DFT results

| compound | symmetry | case | theory | result |
|---|---|---|---|---|
| Hf-Ti-Mo compound Hf$_{4}$TiMo | Amm2 | at 8 GPa | PBEsol+DMFT | largest lasting moment of a d shell in the paramagnet 0.256 μB; largest instantaneous moment of a d shell 1.693 μB; mass enhancement of the quasiparticles 1.088 |
| half-Heusler TiPtGe | F-43m | - | PBEsol+DMFT | largest lasting moment of a d shell in the paramagnet 0.068 μB; largest instantaneous moment of a d shell 1.573 μB |
| monoclinic Ag₃F₇Ru | No. 8 | - | PBEsol+DMFT | largest lasting moment of a d shell in the paramagnet 0.925 μB; largest instantaneous moment of a d shell 1.296 μB; mass enhancement of the quasiparticles 1.101 |
| RuFe3Zn4 | P4/mmm | on the lattice of RuFe3Al4 | PBEsol+DMFT | largest lasting moment of a d shell in the paramagnet 1.802 μB; largest instantaneous moment of a d shell 2.256 μB; mass enhancement of the quasiparticles 3.599 |